With DFT (r2SCAN), we obtain for Sc3In2N5 (R3m) a density ρ of 5.52 g/cm^3, an energy above the convex hull of competing phases of 171 meV per atom and a cohesive energy (E_coh) of 5.26 eV atom⁻¹. With DFT-PBEsol, we obtain for Mn6OsTc (P-6m2) a density ρ of 11.37 g/cm^3 and a total DOS at the Fermi energy of 1.20 per eV per atom. With r2SCAN+rVV10, we obtain for BCr3S6 (R-3) a density ρ of 3.54 g/cm^3 and a cohesive energy (E_coh) of 4.49 eV atom⁻¹. Calculations on K4MnFe3O8 (P-4) with hybrid DFT (HSE06) yield a density ρ of 3.39 g/cm^3 and an energy above the convex hull of competing phases of 35 meV per atom. Calculations on AsMnRu (P4/nmm) with DFT (r2SCAN) yield a density ρ of 8.05 g/cm^3, a cohesive energy (E_coh) of 4.48 eV atom⁻¹ and a total DOS at the Fermi energy of 0.443 per eV per atom. With DFT (r2SCAN), we obtain for C6N12Na3PbTi2 (R3) a density ρ of 3.25 g/cm^3, an energy above the convex hull of competing phases of 39 meV per atom, a cohesive energy (E_coh) of 5.42 eV atom⁻¹ and a total DOS at the Fermi energy of 0.19 per eV per atom. With DFT (r2SCAN), we obtain for Be2N2Zn (R-3m) a density ρ of 4.17 g/cm^3, an energy above the convex hull of competing phases of 112 meV per atom and a cohesive energy (E_coh) of 4.44 eV atom⁻¹. Calculations on F8NbNi (Cmmm) with r2SCAN+U+rVV10 yield a density ρ of 4.29 g/cm^3 and an energy above the convex hull of competing phases of 89 meV per atom. Calculations on Mn5Sn3Zr2 (I4/mmm) with DFT (r2SCAN) yield a density ρ of 7.10 g/cm^3, an energy above the convex hull of competing phases of 11 meV per atom, a cohesive energy (E_coh) of 4.00 eV atom⁻¹ and a total DOS at the Fermi energy of 0.44 per eV per atom. With r2SCAN+rVV10, we obtain for Fe2PdSb6 (P21) a density ρ of 8.25 g/cm^3, an energy above the convex hull of competing phases of 34 meV per atom, a cohesive energy (E_coh) of 3.54 eV atom⁻¹ and a total DOS at the Fermi energy of 0.12 per eV per atom. With DFT (r2SCAN), we obtain for InMo3N5 (Pmm2) a density ρ of 7.61 g/cm^3, an energy above the convex hull of competing phases of 72 meV per atom, a cohesive energy (E_coh) of 5.19 eV atom⁻¹ and a total DOS at the Fermi energy of 0.23 per eV per atom. Experiment gives VC (cubic, Fm-3m) a density of 5.649 g/cm³ and a cohesive energy of 6.9 eV per atom (atomization energy from thermochemical data at 298 K). With DFT (r2SCAN), we obtain for cubic vanadium monocarbide (spin polarisation off) a density ρ of 5.87 g/cm^3, a cohesive energy (E_coh) of 6.68 eV atom⁻¹ and a total DOS at the Fermi energy of 0.537 per eV per atom. Calculations on CoPd5Si2 (Pmn21) with DFT (r2SCAN) yield a density ρ of 9.45 g/cm^3, an energy above the convex hull of competing phases of 98 meV per atom, a cohesive energy (E_coh) of 4.78 eV atom⁻¹ and a total DOS at the Fermi energy of 0.28 per eV per atom. Calculations on Fe8Sc2TaW (P3m1) with DFT (r2SCAN) yield a density ρ of 9.03 g/cm^3, a cohesive energy (E_coh) of 5.14 eV atom⁻¹ and a total DOS at the Fermi energy of 0.699 per eV per atom. Calculations on Sr2In3N2 (Immm) with DFT (r2SCAN) yield a density ρ of 6.15 g/cm^3, an energy above the convex hull of competing phases of 37 meV per atom, a cohesive energy (E_coh) of 3.44 eV atom⁻¹ and a total DOS at the Fermi energy of 0.10 per eV per atom. With DFT (r2SCAN), we obtain for AgGe4Mn5 (P31m) a density ρ of 7.39 g/cm^3, an energy above the convex hull of competing phases of 60 meV per atom, a cohesive energy (E_coh) of 3.55 eV atom⁻¹ and a total DOS at the Fermi energy of 0.42 per eV per atom. With r2SCAN+U, we obtain for HgNiO2 (P63/mmc) a density ρ of 9.34 g/cm^3 and an energy above the convex hull of competing phases of 13 meV per atom. Calculations on O5SiSnZn (Pcca) with r2SCAN+rVV10 yield a density ρ of 4.80 g/cm^3, an energy above the convex hull of competing phases of 117 meV per atom and a cohesive energy (E_coh) of 5.22 eV atom⁻¹. Calculations on Sn3Se5 (P-6m2) with r2SCAN+rVV10 yield a density ρ of 6.01 g/cm^3, an energy above the convex hull of competing phases of 133 meV per atom, a cohesive energy (E_coh) of 3.31 eV atom⁻¹ and a total DOS at the Fermi energy of 0.31 per eV per atom. Measurements on As2Se3 (amorphous, glass) find a density of 4.64 g/cm³. Measurements on As2Se3 (phase not stated) find a cohesive energy of 2.93 eV per atom (heats of formation). With r2SCAN+rVV10, we obtain for As2Se3 (C2/m) a density ρ of 5.31 g/cm^3, an energy above the convex hull of competing phases of 14 meV per atom and a cohesive energy (E_coh) of 2.97 eV atom⁻¹. With DFT (r2SCAN), we obtain for F6HfPb (Cmme) a density ρ of 7.42 g/cm^3, an energy above the convex hull of competing phases of -14 meV per atom and a cohesive energy (E_coh) of 5.35 eV atom⁻¹. Calculations on AsCu2F (P1) with r2SCAN+rVV10 yield a density ρ of 6.49 g/cm^3, an energy above the convex hull of competing phases of 48 meV per atom, a cohesive energy (E_coh) of 3.77 eV atom⁻¹ and a total DOS at the Fermi energy of 0.25 per eV per atom. Calculations on Al2BiSe5 (C2/m) with r2SCAN+rVV10 yield a density ρ of 5.05 g/cm^3, an energy above the convex hull of competing phases of 101 meV per atom, a cohesive energy (E_coh) of 3.60 eV atom⁻¹ and a total DOS at the Fermi energy of 0.07 per eV per atom. Calculations on Li2NbO3 (R-3c) with DFT (r2SCAN) yield a density ρ of 4.65 g/cm^3, an energy above the convex hull of competing phases of 181 meV per atom, a cohesive energy (E_coh) of 5.46 eV atom⁻¹ and a total DOS at the Fermi energy of 0.15 per eV per atom.